G0W0 with the Bethe-Salpeter equation (from r²SCAN) run on barium trimolybdate (P21/c, no. 14) finished: calculated optical bandgap at the G0W0/BSE level = 3.47 eV, G0W0-BSE energy of the first direct exciton = 3.50 eV, calculated excitonic binding energy entering the optical bandgap = 0.92 eV
G0W0 with the Bethe-Salpeter equation (from r²SCAN) run on silica (I-42d, no. 122) finished: calculated optical bandgap at the G0W0/BSE level = 8.47 eV, G0W0-BSE energy of the first direct exciton = 8.47 eV, calculated excitonic binding energy entering the optical bandgap = 1.33 eV; vs lab value: SiO2 (amorphous, fused silica): band gap = 9.0 eV (298 K)